Calculated properties

DFT (PBEsol) gives calcium metaborate [Cccm] a Voigt–Reuss–Hill shear modulus of 72.55 GPa, an E_VRH of 179.3 GPa, a Poisson's ratio (Voigt–Reuss–Hill average) of 0.236, a longitudinal wave velocity of the polycrystalline aggregate of 8.192 km/s and a speed of sound (shear waves, polycrystal) of 4.816 km/s.
PET-OMat-S (machine-learned potential) gives CuAgB2Se4 [P-1] a Voigt–Reuss–Hill shear modulus of 16.21 GPa, an E_VRH of 40.83 GPa, a highest zone-center phonon frequency of the computed cell of 966.1 cm⁻¹, a Poisson's ratio (Voigt–Reuss–Hill average) of 0.260, a longitudinal wave velocity of the polycrystalline aggregate of 3.105 km/s and a speed of sound (shear waves, polycrystal) of 1.769 km/s.